{"formula": "Mo5O18WY6", "sg": "P21, #4", "xc": "r2SCAN+U", "ΔH_f [eV/atom]": -2.9}
{"formula": "PbMg2O4", "sg": "Imma", "xc": "r2SCAN", "crystal density [g/cm3]": 6.16, "decomposition energy ΔE_d (compound minus competing phases) [meV per atom]": 38, "cohesive energy E_c [eV/atom]": 4.61}
{"formula": "Rb2Ba4Ti2O9", "sg": "I4/m", "case": "interstitial O", "xc": "r2SCAN", "E_b of one added O atom [eV]": 0.06, "ΔV on adding one O atom [Å³]": 9.6, "change in total magnetic moment of the cell on adding one O atom [μ_B]": 0.00}
{"formula": "Si2C3H6", "sg": "R-3c, #167", "xc": "r2SCAN", "crystal density [g/cm3]": 1.70, "decomposition energy ΔE_d (compound minus competing phases) [meV per atom]": 133, "cohesive energy E_c [eV/atom]": 4.32}
{"formula": "Cd7Mg16Sb2Te23", "sg": "P1, #1", "xc": "HSEsol", "theoretical bandgap energy [eV]": 1.7}
{"formula": "OsSc2", "sg": "Fd-3m, #227", "xc": "r2SCAN", "ΔH_f [eV/atom]": -0.3}
{"formula": "tin dioxide", "sg": "P21/c, #14", "xc": "HSE06", "theoretical smallest valence-to-conduction band separation at the same k-point [eV]": 3.11, "expt.": "SnO2 (P42/mnm): band gap = 3.5 eV (approximate)"}
{"formula": "gallium(III) sulfide", "sg": "P63cm, #185", "xc": "r2SCAN+rVV10", "crystal density [g/cm3]": 2.82, "decomposition energy ΔE_d (compound minus competing phases) [meV per atom]": 35, "cohesive energy E_c [eV/atom]": 3.84, "expt.": "Ga2S3 (Cc): density = 3.7 g/cm³, cohesive energy = 3.92 eV per atom (heats of formation)"}
{"formula": "Ga7InMg4Te16", "sg": "P1, #1", "xc": "r2SCAN", "theoretical smallest valence-to-conduction band separation at the same k-point [eV]": 1.45}
{"formula": "La3SbTe3", "sg": "P213, #198", "xc": "an optimally tuned hybrid (PBE-based, with a spin-orbit correction)", "offset of the lowest direct gap above the band gap, calculated with the optimally tuned hybrid [eV]": 0.09}
{"formula": "Ge6Mo5Si6Tc", "sg": "P2/c, #13", "xc": "r2SCAN", "total magnetic moment per atom [μB per atom]": 0.0}
{"formula": "RhRuSi2", "sg": "Fm-3m, #225", "xc": "a learned potential, on a structure that the potential relaxed and DFT didn't", "volume after relaxation with a machine-learning interatomic potential instead of DFT [Å³ per atom]": 12.55, "formation energy from a machine-learning potential on its own relaxed structure without DFT relaxation [eV/atom]": -0.525, "ML-potential decomposition energy (negative if stable, structure relaxed by the potential and not by DFT) [meV per atom]": 218}